Calculated properties

crystal & space group & system & method & remark & result \\
\hline
titanium molybdenum aluminum nitride Ti$_{3}$MoAl$_{2}$N$_{2}$ & P3m1 & O$_{\mathrm{N}}$ (next to 6 Ti), 1 out of 8 & PBE & - & density of states within about 0.4 eV of the Fermi energy 0.524 states/eV per atom \\
ordered GaP$_{0.2}$As$_{0.8}$ & R3m & - & PET-MAD-S 1.6 (machine-learned potential) & - & Hill shear modulus 41.98 GPa; modulus of elasticity (Hill average) 103.8 GPa; C$_{11}$ 129.3 GPa; C$_{12}$ 37.75 GPa; C$_{13}$ 29.54 GPa; C$_{33}$ 137.9 GPa \\
H4NF & P63mc & (10-10) surface, 7.5 Å film & HSEsol & - & computed electronic band gap 7.4 eV \\
4H(b)-TaSe$_{2}$ & - & two-dimensional structure, N = 4 layers & PBE+D3(BJ) & doubtful & cleavage energy E$_{cl}$ 0.6 J m-2 \\